{"formula": "2×1-reconstructed clean Si(001) surface at +1.5% biaxial in-plane strain", "case": "reaction S (adatom) + Si (top layer) → S (top layer) + Si (adatom) (an adatom's exchange into the top layer), 2.44 nm² cell", "xc": "RPBE//r2SCAN+rVV10", "remark": "not checked against measurements; a bare dimer is flat rather than buckled in some state; a higher saddle may lie on the way; a structure isn't fully relaxed; its electronic state is in doubt; on this stretched face a flat dimer may be lower; the path was followed in a higher electronic state", "activation barrier [eV]": 1.75, "reverse barrier [eV]": 0.70}
{"formula": "H-covered Si(111)", "case": "reaction Si2H6(g) + H* → Si2H5* + H2(g) (exchange with a surface group; the molecule's Si atom gives one of its own H atoms to the leaving group, and takes the surface's) at a surface Si atom, 1.15 nm² cell", "xc": "RPBE//r2SCAN+rVV10", "remark": "not checked against measurements", "activation barrier (from the adsorbed state) [eV]": 2.08, "transition-state energy (relative to the separated reactants) [eV]": 2.20, "reverse barrier (from the adsorbed products) [eV]": 2.07, "overall barrier (largest rise from any state to a later one, desorption included) [eV]": 2.20}
{"formula": "(0001) surface of β-Si₃N₄ terminated by NH₂ (6.0 nm⁻²) and NH (6.0 nm⁻²)", "case": "etch step (*N)2(*NH)Si(SH) + H2O(g) → (*N)2Si(OH)(SH)···*NH2 (H2O adding across the Si-N back bond (to *NH)), 1.50 nm² cell", "xc": "rev-vdW-DF2//r2SCAN+rVV10", "remark": "r2SCAN+rVV10 missed its lab check on barriers", "activation barrier (from the adsorbed state) [eV]": 1.75, "transition-state energy (relative to the separated reactants) [eV]": 1.36, "reverse barrier [eV]": 0.65}
{"formula": "clean (100) surface of TiN", "case": "reaction [C2H6N]* + Mo(C6H6)2 → [C2H6N]Mo(C6H6)* + C6H6 at a full inhibitor layer of bis(dimethylamino)dimethylsilane (bound by SiMe2(NMe2)2 → SiC4H12N* + C2H6N*; 1.1 per nm²), less one molecule per cell,, 1.78 nm² cell", "xc": "r2SCAN+rVV10", "remark": "not checked against measurements; from a constrained structure, not a true saddle; its electronic state is in doubt", "activation barrier (from the adsorbed state) [eV]": 2.43}
{"formula": "α-cristobalite SiO2(101) with 4.9 F per nm²", "case": "etch step (*O)SiF3 + CH3F(g) → *OCH3 + SiF4(g) (CH3F breaking the last Si-O back bond; once the site has reacted with 2 HF), 1.63 nm² cell", "xc": "ωB97M-V//r2SCAN+rVV10 with a CCSD(T) cluster correction", "remark": "r2SCAN+rVV10 missed its lab check on barriers", "activation barrier (from the adsorbed state) [eV]": 3.04, "transition-state energy (relative to the separated reactants) [eV]": 2.63, "reverse barrier (from the adsorbed products) [eV]": 3.09, "overall barrier (largest rise from any state to a later one, desorption included) [eV]": 3.04}
{"formula": "OH-covered m-HfO₂(001) with 7.6 nm⁻² bridge-bonded OH", "case": "etch step HCl(g) → Cl (on 1 Hf) + H (on 1 O) (HCl splitting its H-Cl bond, starting over Hf and O), 1.06 nm² cell", "xc": "r2SCAN+rVV10", "remark": "not checked against measurements; no saddle was found; the barrier from the intact adsorbed state is unknown", "activation barrier (from the start of the path) [eV]": 0.00}
{"formula": "clean (112̄0)-oriented GaN surface", "case": "reaction Ga(CH3)3(g) → Ga(CH3)2* + CH3* (dissociative adsorption; Ga(CH3)2 goes to the N atom and CH3 to the Ga atom) at two bonded surface atoms (bare Ga and bare N), 1.14 nm² cell", "xc": "r2SCAN+rVV10", "remark": "this method missed its lab check on barriers; a lower path may exist; no saddle was found", "activation barrier (from the start of the path) [eV]": 0.00}
{"formula": "Si0.5Ge0.5(100)-(2×1), with one Cl on each dimer atom", "case": "reaction Cl* + B2H6 → H* + B2H5Cl, 1.22 nm² cell", "xc": "ωB97M-V//r2SCAN+rVV10", "remark": "r2SCAN+rVV10 missed its lab check on barriers; a lower path may exist; one random arrangement of the alloy", "activation barrier (from the adsorbed state) [eV]": 1.90, "transition-state energy (relative to the separated reactants) [eV]": 1.69}
{"formula": "bare W(110)", "case": "reaction MoO2(acac)2 → C10H13MoO6* + H* (by C-H scission; MoO2(acac)2 = bis(acetylacetonato)dioxomolybdenum), 1.48 nm² cell", "xc": "rev-vdW-DF2//r2SCAN+rVV10", "remark": "r2SCAN+rVV10 missed its lab check on barriers; other bonds change too; the adsorbed molecule has a nearly broken bond", "activation barrier (from the adsorbed state) [eV]": -0.10}
{"formula": "bare hexagonal La2O3(0001)", "case": "reaction Hf(NMe2)4 → Hf(NMe2)3* + NMe2* (dissociative adsorption), 1.20 nm² cell", "xc": "RPBE//r2SCAN+rVV10", "remark": "r2SCAN+rVV10 missed its lab check on barriers; the saddle may be that of another motion", "activation barrier (from the adsorbed state) [eV]": 0.56, "transition-state energy (relative to the separated reactants) [eV]": 1.06, "reverse barrier [eV]": 0.11, "overall barrier (largest rise from any state to a later one) [eV]": 1.06}
{"formula": "bare InP(110)", "case": "reaction HfCl4 → HfCl3* + Cl* (dissociative adsorption), 1.47 nm² cell", "xc": "RPBE//r2SCAN+rVV10", "remark": "r2SCAN+rVV10 missed its lab check on barriers", "activation barrier (from the adsorbed state) [eV]": 0.41, "transition-state energy (relative to the separated reactants) [eV]": 0.35, "reverse barrier [eV]": 0.05}
{"formula": "BPSG with an atomic ratio B:P:Si = 3:2:14 (modeled as Si₂₈B₆P₄O₇₅)", "case": "reaction P-O + NH3 → P-NH2 + H-O of one molecule with one P-O bond, at one 1.56 Å bond picked for a low transition state, with the attacked P bonded to 4 O, and the leaving O to 1 B and 1 P at an angle of 110° to the bond", "xc": "rev-vdW-DF2 on r2SCAN+rVV10 geometries", "remark": "barely checked against measurements; the glass is a bond-switching model; other bonds change too; probably about 0.2 eV too low, to judge by coupled cluster on molecules; the highest of 2 saddles", "activation barrier (from the molecule's lowest state beside the bond) [eV]": 1.26}
{"formula": "(110)-oriented molybdenum with a clean surface", "case": "etch step CH3Cl(g) → CH3 (on 3 Mo) + Cl (on 3 Mo) (CH3Cl breaking its C-Cl bond), 1.12 nm² cell", "xc": "r2SCAN+rVV10", "remark": "not checked against measurements; its electronic state is in doubt", "activation barrier (from the adsorbed state) [eV]": 0.23, "transition-state energy (relative to the separated reactants) [eV]": -0.59, "reverse barrier [eV]": 3.02}
{"formula": "amorphous InGaZnO₄ with 6.9 OH/nm²", "case": "reaction HfCl4 → HfCl3* + Cl*, 1.16 nm² cell", "xc": "optB88-vdW//r2SCAN+rVV10", "remark": "r2SCAN+rVV10 missed its lab check on barriers; a lower path may exist; an unconfirmed saddle; includes a rearrangement of the surface; one patch of a glass that a learned potential made; other bonds change too; the adsorbed molecule has a nearly broken bond; the slab has a lower form", "activation barrier (from the adsorbed state) [eV]": 1.39}
{"formula": "hydrogen-covered GaN(0001)", "case": "reaction H* + H* → H2(g) (recombinative desorption) at two neighbouring top atoms (Al-H and Ga-H), H on three top atoms in four, 1.05 nm² cell", "xc": "r2SCAN+rVV10", "remark": "this method missed its lab check on barriers", "activation barrier [eV]": 2.03, "reverse barrier (from the adsorbed products) [eV]": 0.01, "overall barrier (largest rise from any state to a later one, desorption included) [eV]": 2.35}
{"formula": "stepped (0001̄) surface of 4H-SiC (bilayer step height), all other surface sites capped by H", "case": "reaction CH3* + H* → CH4(g) (recombinative desorption) at an atom of a step's edge and the lower terrace's nearest (Si-CH3 and C-H), 2.62 nm² cell", "xc": "r2SCAN+rVV10", "remark": "this method missed its lab check on barriers; a state with two lone dangling bonds may have a lower, spin-polarized form", "activation barrier [eV]": 3.25, "reverse barrier (from the adsorbed products) [eV]": 0.16, "overall barrier (largest rise from any state to a later one, desorption included) [eV]": 3.25}
{"formula": "amorphous WO₃ with 4.1 OH/nm² (model of the native oxide on W)", "case": "reaction OH* + AcOH → OAc* + H2O (AcOH = acetic acid), 1.46 nm² cell", "xc": "ωB97M-V//r2SCAN+rVV10", "remark": "r2SCAN+rVV10 missed its lab check on barriers; from a constrained structure, not a true saddle; one patch of a glass that a learned potential made", "activation barrier (from the adsorbed state) [eV]": 1.26, "transition-state energy (relative to the separated reactants) [eV]": 0.18}
{"formula": "amorphous Ta₂O₅ with 4.7 OH/nm²", "case": "reaction O-H* + SiMe2(NMe2)2 → O-SiMe2(NMe2)* + HNMe2 (SiMe2(NMe2)2 = bis(dimethylamino)dimethylsilane), 1.27 nm² cell", "xc": "optB88-vdW//r2SCAN+rVV10", "remark": "r2SCAN+rVV10 missed its lab check on barriers; a lower path may exist; one patch of a glass that a learned potential made; the saddle may be that of another motion; the slab has a lower form", "activation barrier (from the adsorbed state) [eV]": 0.41, "transition-state energy (relative to the separated reactants) [eV]": -1.10}
{"formula": "hydroxylated β-Ga2O3(010), with 5.8 terminal OH and 5.8 bridging OH per nm²", "case": "reaction O-H* + SnCl4 → O-SnCl3* + HCl (first ligand exchange), 1.37 nm² cell", "xc": "ωB97M-V//r2SCAN+rVV10", "remark": "r2SCAN+rVV10 missed its lab check on barriers; the saddle covers only part of the step", "activation barrier (from the adsorbed state) [eV]": 1.38, "transition-state energy (relative to the separated reactants) [eV]": -0.43, "reverse barrier (from the adsorbed products) [eV]": 0.14, "overall barrier (largest rise from any state to a later one, desorption included) [eV]": 1.38}
{"formula": "AlN(101̄0) surface with one NH₂ bonded to each topmost Al atom and one H to each topmost N atom", "case": "reaction N-AlMe2* + N → N-AlMe(CH2)* + NH (hydrogen abstraction by a radical; following N-H* + AlMe3 → N-AlMe2* + CH4; the grafted Al is bonded to one N and one NH2 of the surface), 0.93 nm² cell", "xc": "r2SCAN+rVV10", "remark": "not checked against measurements", "activation barrier (from the adsorbed state) [eV]": 0.68, "transition-state energy (relative to the separated reactants) [eV]": 0.58, "reverse barrier (from the adsorbed products) [eV]": 0.10, "overall barrier (largest rise from any state to a later one, desorption included) [eV]": 0.74}
{"formula": "bromine-covered germanium (001) 2×1 surface", "case": "reaction H(g) + Br* → HBr(g) (abstraction by a radical) at a surface Ge atom, 2.56 nm² cell", "xc": "r2SCAN+rVV10", "remark": "this method missed its lab check on barriers; no saddle was found", "activation barrier (from the start of the path) [eV]": 0.00, "overall barrier (largest rise from any state to a later one, desorption included) [eV]": 0.32}
{"formula": "2×1-reconstructed clean Si(001) surface at +3.0% biaxial in-plane strain", "case": "reaction 2 Sb (top layer) → Sb2(g) + a dimer vacancy (desorption of a group V dimer) at the two atoms of one dimer (bare Sb and bare Sb), 2.51 nm² cell", "xc": "HSE06-D3(BJ)//r2SCAN+rVV10", "remark": "not checked against measurements; no saddle was found", "activation barrier [eV]": 6.39}
{"formula": "bare amorphous Al2O3", "case": "reaction aniline → NHPh* + H* (by N-H scission), 1.11 nm² cell", "xc": "ωB97M-V//r2SCAN+rVV10", "remark": "r2SCAN+rVV10 missed its lab check on barriers; one patch of a glass that a learned potential made", "activation barrier (from the adsorbed state) [eV]": 1.12, "transition-state energy (relative to the separated reactants) [eV]": -0.76}
{"formula": "H-covered Si(001)-2×1, with one Sn atom in the nearest like top site that isn't bonded to the site", "case": "reaction H* + H* → H2(g) (recombinative desorption) at neighbouring atoms of two dimers in one row (Si-H and Si-H), 2.36 nm² cell", "xc": "RPBE//r2SCAN+rVV10", "remark": "r2SCAN+rVV10 missed its lab check on barriers", "activation barrier [eV]": 2.12, "reverse barrier (from the adsorbed products) [eV]": 0.01, "overall barrier (largest rise from any state to a later one, desorption included) [eV]": 2.12}
{"formula": "otherwise adsorbate-free Ge(001)-(2×1)", "case": "reaction PH2* → PH* + H* (decomposition of an adsorbed fragment; the group's H moves to a surface Ge atom that is three or more bonds from its site, and its P atom bonds to a surface Sn atom that is bonded to its site) at the two atoms of one dimer (Ge-PH2 and Sn-H), 2.56 nm² cell", "xc": "HSE06-D3(BJ)//r2SCAN+rVV10", "remark": "r2SCAN+rVV10 missed its lab check on barriers", "activation barrier [eV]": 2.60, "reverse barrier [eV]": 2.51}